First-principles data

- (111)-oriented silicon passivated with one hydrogen atom on each topmost atom, ordered monolayer of the alkene C9H10 (Si-H* + R-CH=CH2 → Si-CH2CH2R*, R = benzyl), coverage 3.13 molecules nm⁻², 2 per surface cell: rev-vdW-DF2 mean number of adsorbate–substrate bonds 1 per molecule, mean C_ads–Si_surf bond length 1.92 Å
- C diffusion along the Σ17 (530)[001] symmetric tilt grain boundary in bcc Mo: r2SCAN (remark: this method missed its lab check) segregation energy referenced to the solute's lowest-energy site in bulk Mo (negative values favor segregation) -2.27 eV
- Si dangling bond (backed by one Ge, one O and one Si) near the interface of HfO2/SiO2 on Si0.75Ge0.25(001) strained to Si, 0.6 Å into the Si0.75Ge0.25 from interface 1, the upper (001) face of Si0.75Ge0.25 against SiO2, total charge 0, reaction: Si-H + H2S → Si-SH + H2: HSE06 + transition-state theory with a kT/h prefactor (remark: one path at one site in one model; the molecule starts bonded to another atom; an end point may not be fully relaxed; the reactants have a lower arrangement; not checked against measurements) order of magnitude, log10(k/s⁻¹), of the forward rate with zero-point vibrational energy correction at 125 °C -30.7, order of magnitude, log10(k/s⁻¹), of the forward rate with zero-point vibrational energy correction at 400 °C -12.6
- Mg+Si co-substituted rocksalt Al0.67Sc0.33N (cation-site fractions: 4.17% Mg, 4.17% Si), stress-free, Al28Sc16Si2Mg2N48 SQS supercell, one configuration: LDA (remark: the same calculation in r2SCAN+rVV10 missed its lab check) relative energy with respect to the wurtzite phase 13.0 meV per formula unit
- Ti replacing Sc at the coincidence interface between Al3Sc(111) and Ru(0001), 1 solute per 0.87 nm², 3:13 surface unit cell match, twist angle 16.1°, Ru strain 2.7% and 2.7%: r2SCAN (remark: not checked against measurements; an idealized interface, with no sites tried inside the Ru) minimum segregation energy over all sites, relative to a substitutional site in bulk Al3Sc (negative if bound) -0.33 eV
- freestanding (011)-oriented ZrO2 thin film 8 cation layers thick, cut from the ferroelectric orthorhombic Pca2_1 phase, polar axis [001], substitutions of 2 F for one O, 1 per side per 38 Å², surfaces named by the polarization before relaxation: PBEsol on r2SCAN+rVV10 geometries (remark: not checked against measurements; the film left that phase as it relaxed, and what it became depends on the search; the bare film is only metastable) ΔE per O → 2 F exchange vs. the bare slab (HF in, H2O out, negative if favorable) -2.838 eV
- proton-transfer transition state of the gas-phase ligand exchange TaBr5 + CH3CH(CH3)OH → Ta(CH3CH(CH3)O)Br4 + HBr, on the S = 0 spin surface: ωB97X-D3(BJ) imaginary frequency ν‡ (absolute value) 710 cm⁻¹, total Hirshfeld charge of the reactant 1 fragment -0.07 e
- WH2(O)F2 + H2 → WH3(O)F + HF (gas-phase protonolysis): ωB97X-D3(BJ) r_W–H (new bond in product 1) 1.69 Å, Mayer bond order (MBO) of the newly formed W–H bond in the first product 0.96, Hirshfeld charge of W in the first product 0.67 e, interatomic distance R(H-F) of the newly created bond in the second product 0.93 Å, second-product Mayer bond order for the newly created H–F bond 0.97
- arsenic dangling bond backed by one indium and two gallium atoms in the vicinity of the Al2O3/In0.5Ga0.5As(110) interface, 1.1 Å into the In0.5Ga0.5As from interface 2, the lower (110) face of In0.5Ga0.5As against Al2O3, total charge 0, reaction: As-H → bare As + H in a nearby bond: r2SCAN + harmonic transition-state theory (remark: one path at one site in one model; only H's modes are counted; no tunnelling; not checked against measurements) forward H/D kinetic isotope effect at 125 °C 2.8, forward H/D kinetic isotope effect at 400 °C 1.9
- the reaction Ir(hfac)(CO)2* → Ir(CO)2* + hfac* on Ir(111) precovered with 5.6 CO per nm², 1.61 nm² cell, hfac: hexafluoroacetylacetonate: harmonic transition-state theory on optB88-vdW//rev-vdW-DF2 (remark: the same calculation in rev-vdW-DF2 missed its lab check on clean surfaces' barriers; DFT didn't follow the whole path; may be too fast, as any rise to the separated fragments isn't counted) log10 of the forward rate constant in s⁻¹ at 200 °C 5.9, log10 of the forward rate constant in s⁻¹ at 300 °C 7.2, log10 of the forward rate constant in s⁻¹ at 400 °C 8.0, base-10 logarithm of the reaction probability per incident gas molecule at 300 °C, if not blocked by the layer 0.0
- orthorhombic Hf0.5Zr0.5O2 between W(001) electrodes, O atom (bonded to 2 Hf at 2.12 to 2.26 Å and 2 Zr at 2.17 to 2.23 Å; 3.6 Å from the defect's centre; 4.1 Å into the orthorhombic Hf0.5Zr0.5O2 from the electrode's outer plane that the polarization points towards) at interstitial H (1.4 Å outside the electrode's outer plane that the polarization points towards) in a stack: LAK ΔSCF on r2SCAN geometries (remark: atoms' shifts narrowly missed their lab check; one small model of the interface; the oxide's binding energies are probably too high) O 1s CEBE (zero at EF, scale calibrated to one measured line) 531.26 eV
- Al(CH3)2Cl* → Al(CH3)Cl* + CH3* on PF3-precovered (2.9 nm⁻²) Al/Ir-terminated IrAl(110), surface cell area 1.02 nm²: harmonic transition-state theory on RPBE//rev-vdW-DF2 (remark: the saddle has no imaginary mode on a rigid slab; may be too fast, as any rise to the separated fragments isn't counted) base-10 logarithm of the reaction probability per incident gas molecule at 300 °C, if not blocked by the layer -8.2
- α-cristobalite SiO2(101) surface with 4.9 single silanol groups/nm², reaction Ta-O-H* + LaCp3 → Ta-O-La(C5H5)2* + CpH (next cycle's ligand exchange; following O-H* + TaCl5 → O-TaCl4* + HCl and then O-TaCl4* + H2O → O-TaCl3(OH)* + HCl and then O-TaCl3(OH)* + H2O → O-TaCl2(OH)2* + HCl and then O-TaCl2(OH)2* + H2O → O-TaCl(OH)3* + HCl and then O-TaCl(OH)3* + H2O → O-Ta(OH)4* + HCl; the grafted Ta is bonded to one O and one OH of the surface), 1.63 nm² supercell: transition-state theory on HSE06-D3(BJ)//r2SCAN+rVV10 (remark: r2SCAN+rVV10 missed its lab check on barriers; the products lie above the transition state) log10 of the first-order rate constant in s⁻¹ for barrier crossing from the adsorbed state at 100 °C 9.0, log10 of the first-order rate constant in s⁻¹ for barrier crossing from the adsorbed state at 200 °C 9.7, log10 of the first-order rate constant in s⁻¹ for barrier crossing from the adsorbed state at 300 °C 10.1, log10 of the first-order rate constant in s⁻¹ for barrier crossing from the adsorbed state at 400 °C 10.4
- (10-10) surface of β-Si3N4 with NH2 and NH coverages of 4.5 and 4.5 nm⁻², O atom (in CHO2; bonded to C; accepting an H bond from N) of the adsorbed product of the step NH2* + HCOOH → O2CH* + NH3, surface coverage 0.76 nm⁻²: r2SCAN on r2SCAN+rVV10 geometries (remark: the product may have lower forms; less sure, as electrons probably drifted into a level that the hole pulls down) Bader charge of O with the core hole (hole charge included) -0.68 e, Bader electrons gained by the adsorbate upon core-hole creation (overestimates the charge transfer) 0.24
- •N=Si2 center near the interface of Si3N4 on Si(001), 0.0 Å into the Si from interface 2, total charge -1, reaction: N-H + H in a bond of the channel → bare N + H2: HSE06 (remark: one path at one site in one model; the bonds that change differ from those named; the end is hardly a minimum; not checked against measurements) energy of the final state relative to the neutral dangling bond alone, H2 in the gas and an electron at the conduction edge of Si -0.11 eV
- Gd-doped layered hexagonal GaN (33.3% of cation sites, layers held flat), on a wurtzite-phase (0001) template at -3% epitaxial strain, single quasirandom Ga32Gd16N48 supercell: r2SCAN+rVV10 cell volume divided by the number of cation sites 28.24 Å^3, axial ratio c/a 1.811, average in-plane stress (positive = tensile, negative = compressive) -6.9 GPa
- amorphous ternary oxide containing indium and gallium in a mole ratio of 1 to 5, Ga atom (neighbours O at 1.82, 1.87 and 1.91 Å; nearest metal Ga at 2.85 Å; 2.47 Å from the defect) with the most spin in its sphere at an O vacancy holding one H (charge 0; as H on metal; the missing O was bonded to 3 Ga; nearest metals Ga at 1.9 Å, Ga at 1.9 Å, Ga at 2.5 Å, Ga at 3.3 Å and Ga at 3.5 Å): HSE06 on r2SCAN geometries (remark: a learned potential made the glass; this form is never the stable one in HSE06) site-projected s spin magnetisation (PAW sphere) 0.124 electrons, atomic p spin population (PAW sphere) 0.116 electrons, d spin density integrated over the atom's PAW sphere 0.016 electrons
- wurtzite AlN (P63mc), C–S complex (C(N)–S(N)), ground-state structure at each charge state q: HSE06 (remark: not checked against measurements) formation energy change ΔE_form of the defect in charge state 0 for a -1.5% hydrostatic change in cell volume 319 meV, formation energy change ΔE_form of the defect in charge state 0 for a +1.5% hydrostatic change in cell volume -313 meV, change in defect formation energy at -2% biaxial strain in the (001) plane for charge state 0 676 meV, change in defect formation energy at +2% biaxial strain in the (001) plane for charge state 0 -665 meV, formation energy at -1% strain under [100] uniaxial stress relative to the unstrained crystal, charge state 0, energetically most favourable orientation 118 meV, formation energy at +1% strain under [100] uniaxial stress relative to the unstrained crystal, charge state 0, energetically most favourable orientation -120 meV
- Co(tmeda)Cl2 adsorbed on Si-terminated CoSi2(111) precovered with 6.1 Co per nm², 1.49 nm² cell, tmeda: tetramethylethylenediamine: RPBE//rev-vdW-DF2 (remark: the same calculation in rev-vdW-DF2 missed its lab check on clean surfaces; an adsorbed state may be short-lived) binding energy to the surface (negative if bound) -0.46 eV
- iridium interstitial in amorphous Zr2Al2O7, charge q = +1, average of all cells: HSE06 on r2SCAN geometries (remark: not checked against measurements; a learned potential made the glass; a lower path may be missing) migration barrier over 10 Å from the lowest-energy site 3.92 eV
- amorphous ternary oxide containing gallium and zinc in a mole ratio of 2 to 1, O atom (of a hydroxyl; neighbours Zn at 2.02 Å (which has 4 O), Zn at 2.11 Å (5 O), Ga at 2.23 Å (4 O); H at 0.967 Å; 0.97 Å from the defect) at interstitial H (charge -1; as a hydroxyl; nearest metals Ga at 2.5 Å, Zn at 2.5 Å, Zn at 2.5 Å, Ga at 3.0 Å and Ga at 3.0 Å): HSE06 ΔSCF on r2SCAN geometries (remark: a learned potential made the glass; metals trap two of the electrons; includes a lasting rearrangement of the glass; without the cell's charged background, about 0.2 eV higher per unit of positive charge) XPS chemical shift ΔEb of the O 1s level relative to its mean in the defect-free film 0.38 eV
- reactant complex (RC) for the ligand-exchange reaction TiH3Br + AlH3 → TiH4 + AlH2Br in the gas phase, spin-zero state: PBE0-D3(BJ)//ωB97X-D3(BJ) (remark: not checked against measurements) enthalpy relative to the separated reactants at 298 K -195.6 kJ mol⁻¹
- clean Ag(111), ordered monolayer of the carboxylic acid C12H24O2 (R-COOH → RCOO* + ½ H2, R = undecyl), coverage 4.63 molecules nm⁻², 1 per surface cell: r2SCAN+rVV10 on rev-vdW-DF2 geometries (remark: not checked against measurements) average reaction energy per adsorbate (uncoated surface and gas as reference, negative = favourable) -1.29 eV, surface work function prior to functionalisation 4.53 eV
- Pd segregated to the coincidence interface between Mo(110) and body-centered cubic Ta(110), 1 solute per 0.63 nm², 9:8 surface unit cell match, twist angle 19.5°, Ta strain 1.1% and 1.1%: RPBE (remark: the same calculation in r2SCAN missed its lab check; an idealized interface, with no sites tried inside the Ta; an atom of the conductor has entered the other material) Rice-Wang change in work of separation per solute atom, solute on the Ta fracture surface (negative if embrittling) -1.99 eV
- MgZnO2 (Pmc21) with Ge on 6.25% of the Zn sites (1.3×10²¹ cm⁻³), ordered alloy, periodic array of neutral dopants, at the undoped r2SCAN lattice, site symmetry m, no spin-orbit coupling: r2SCAN (remark: not checked against measurements; another form is close in energy, and other methods may prefer it; the conduction band edge is ill-defined) doping-induced energy shift of the bottom level of the split CB edge manifold -1.313 eV, CB-edge spectral weight in the lowest split level 30 %, shift with doping of the next-to-lowest level of the split conduction band minimum (CBM) 0.469 eV, spectral weight of the second-lowest sublevel of the split CBM 66 %
- amorphous ternary oxide containing gallium and zinc in a mole ratio of 1 to 1, O atom (bonded to 3 Ga and 1 Zn; 2.87 Å from the defect) at an O vacancy (charge 0; the missing O was bonded to 1 Ga and 2 Zn; nearest metals Ga at 1.5 Å, Zn at 1.6 Å, Zn at 1.7 Å, Zn at 3.5 Å and Zn at 3.6 Å): HSE06 on r2SCAN geometries (remark: such values missed their lab check; a learned potential made the glass) C_Q (e²qQ/h) of ¹⁷O -3.89 MHz
- a-HfO2/a-In2O3 interface with a nearby oxygen vacancy, site in the amorphous HfO2 film, 4.1 Å off interface 1, CN = 4 (Hf): HSE06 (remark: one site in one model; one charge is only metastable; the defect moves or rebonds away from this site; a lower structure may be missing; this method missed its lab check) +2/0 trap level above the valence band edge of amorphous In2O3 4.20 eV, trap depth below the conduction band of amorphous In2O3, +2/0 transition -2.17 eV, +2/0 trap level above the valence band edge of amorphous HfO2 4.47 eV, trap depth below the conduction band of amorphous HfO2, +2/0 transition 1.08 eV
- H-terminated Ge(100)-(2×1) (one H per dimer atom), etch step (*Ge)2(*GeH)Ge• + Br2(g) → (*Ge)2(*GeH)GeBr + Br(g) (the dangling bond taking Br from Br2), 1.28 nm² surface cell: rev-vdW-DF2//r2SCAN+rVV10 (remark: not checked against measurements; other bonds change too; without the halogen atom's spin-orbit coupling) overall reaction energy (isolated reactants to isolated products) -0.88 eV, ΔE (separated reactants → adsorbed products) -2.20 eV
- cubic La2O3 (Ia-3), Ca at the La position (Ca(La)), at the 24d position, 6 × O at ⟨d⟩ = 2.45 Å: DD-RSH-CAM (remark: this method missed its lab check) most positive stable charge state 2 e, lowest stable defect charge state -1 e
- Al8SbAs7 (F-43m), Au interstitial (Au(i)), ordered alloy, at the chemical-potential limit that minimizes the defect formation energy, μ_Au = -0.37 eV referenced to the element: r2SCAN with HSE06 band edges (remark: a lower state may be missing; the defect may not keep this charge in a larger cell; not checked against measurements) energy of formation for net charge +3 with the electron chemical potential at the VBM 2.34 eV
- aqueous [Zr(C4H4O4)(OH)2(H2O)2], distorted octahedral, singlet, ligand bound by 2 carboxyl O; ligand, in any protonation state: succinate: B3LYP-D4/C-PCM with no outer waters O–H distance for the bond involving the most positive hydrogen atom 0.972 Å, zero point energy EZP 408.2 kJ mol⁻¹, ligancy of Zr 6
- amorphous In-Ga-Zn-O (In:Ga:Zn = 2:3:1), In atom (bonded to 6 O; 3.87 Å from the defect) at an O vacancy (charge +2; the missing O was bonded to 1 In and 2 Ga; nearest metals Ga at 1.9 Å, Ga at 2.3 Å, In at 2.5 Å, In at 3.0 Å and Ga at 3.2 Å): r2SCAN (remark: such values missed their lab check, which had only other elements; a learned potential made the glass) ¹¹⁵In quadrupolar coupling constant C_Q 60 MHz, quadrupolar asymmetry parameter ηQ 0.34